| Formula | Space group | Case | Method | Remark | Result |
|---|---|---|---|---|---|
| Nb3MoRu2 | Cmmm | +1.5% biaxial strain in the (001) plane, other dimensions held | SOGGA | - | density of states within about 0.2 eV of the Fermi level 0.766 states/eV per atom; energy relative to the unstrained cell 11.22 meV/atom; mean in-plane stress, positive in tension 8.153 GPa |
| HgSc2Se2Te2 | C2 | - | PET-OMat-S (machine-learned potential) | - | lowest optical phonon at the zone centre (negative if imaginary) 23.27 cm⁻¹ |
| Rb2PdF6 | P-3m1, trigonal | - | DFT-r2SCAN | doubtful | mean electron effective mass 4.06 electron masses |
| TiTaCr4 | F-43m, cubic | - | MACE-MPA-0 (machine-learned potential) | - | formation energy -0.1 eV per atom |